DFT results

1. hafnium sulfide (HfS2), 2D sheet: PBE ionization energy 6.40 eV
2. Na-Au compound Na2Au (I4/mcm), (101) surface, d_slab = 10.9 Å: vdW-DF-cx computed Eg 0.00 eV
3. CoCuGeSi (Pmn21), (010) surface, 5.6 Å film: PBE mean NN distance 2.349 Å, vertical distance between the film's topmost and bottommost nuclei 4.889 Å, shortest nearest-neighbor distance 2.261 Å
4. zinc-blende AlP (F-43m), (110) surface, 9.7 Å film: PBE computed Eg (direct) 1.294 eV [expt.: bulk AlP (F-43m): smallest direct gap = 3.6 eV (298 K)]
5. ordered GaAl0.25In0.75O3 (R3): PBEsol conduction-band effective mass 0.19 m₀
6. 1T-SSeSn, 2D sheet, 1L nanosheet: r²SCAN (remark: doubtful) electron affinity (EA) 5.36 eV
7. ordered Mg0.5Hg0.5Te0.25Se0.75 (R3m), P_Se defect (site 2 of 3), substituted fraction x = 1/12: PBEsol substitutional energy 1.55 eV
8. chalcopyrite AgGaS2 (I-42d), (110) surface, 14.0 Å film: PBEsol electron affinity (EA) 4.43 eV
9. ordered Sn0.125Si0.375Ge0.5 (P-43m), Sn_Ge⁰ defect, 32-atom host supercell, chemical potentials taken from the elemental phases: PBEsol (remark: doubtful: it includes the strain energy of another functional's geometry) defect formation energy 0.52 eV
10. GeO6Si2 (C2), Ga_Si defect, substituted fraction x = 1/8: RPBE (remark: doubtful: it includes the strain energy of another functional's geometry) substitutional energy 5.42 eV
11. rhenium nitride (Re2N) (P6_3/mmc): PBE DOS within ~0.2 eV of EF 0.361 states/eV per atom
12. C3Hf2NZr2 (R-3m), (11-20) surface, d_slab = 4.9 Å: PBEsol DOS within ~0.2 eV of EF 0.470 states/eV per atom
13. Cu, (111) surface, d_slab = 6.2 Å: r²SCAN (remark: doubtful: it includes the strain energy of another functional's geometry) γ_surf 1.58 J m⁻² [expt.: Cu (fcc, Fm-3m): mean surface energy = 1.7 J/m²]
14. titanium chromium carbide (TiCrC2) (R-3m), (11-20) surface, d_slab = 4.4 Å: r2SCAN+rVV10 computed Eg 0.00 eV
15. molybdenum vanadium sulfide (MoVS4) (Pmma), 2D sheet, 1L nanosheet: LDA cleavage energy Ecl 0.42 J m⁻²
16. ordered ScZnIn0.5Ga0.5O4 (Cm), V_Sc⁰ defect (site 2 of 2), 28-atom host supercell, chemical potentials taken from the elemental phases: PET-OMat-S+D3(BJ) (machine-learned potential) defect formation energy 11.81 eV
17. L12 Fe3Pd (Pm-3m), (111) surface, 4.3 Å film: PBE mean NN distance 2.582 Å, vertical distance between the film's topmost and bottommost nuclei 2.204 Å, shortest nearest-neighbor distance 2.561 Å
18. Ir-Rh compound Ir3Rh (I4/mmm), (100) surface, d_slab = 7.6 Å: LDA (remark: doubtful: it includes the strain energy of another functional's geometry) γ_surf 3.46 J m⁻²
19. MgZnO2 (P3m1), Mn substituting for Zn (site 3 of 3), 16.7% Mn: LDA computed E_LUMO − E_HOMO 0.000 eV
20. Al8C3Si2Ge (Cm): LDA computed Eg 0.00 eV
21. 1T-PtSe2, 2D sheet, 1L nanosheet: r2SCAN+rVV10 (remark: doubtful: it includes the strain energy of another functional's geometry) formation enthalpy -0.36 eV/atom
22. tin carbide (SnC) (P3m1): PBE lattice constant a 3.586 Å, lattice parameter c 9.112 Å
23. RuTe2, (010) film, about 13 Å thick, with Se for the outermost Te: HSE06 electron affinity (EA) 4.52 eV
24. Pb3SSe2SnTe (Pmmm), V_Se⁰ defect, 32-atom host supercell: rSCAN computed E_LUMO − E_HOMO 0.000 eV